Calculated properties

OH-terminated amorphous HfO2 (6.7 OH nm⁻²), reaction Ru(acac)3 → Ru(acac)2* + acac* (Ru(acac)3 = tris(acetylacetonato)ruthenium), 2.39 nm² cell | rev-vdW-DF2//r2SCAN+rVV10 (remark: not checked against measurements; one patch of a glass that a learned potential made) | reaction energy (from the separated reactants to the adsorbed products) -0.42 eV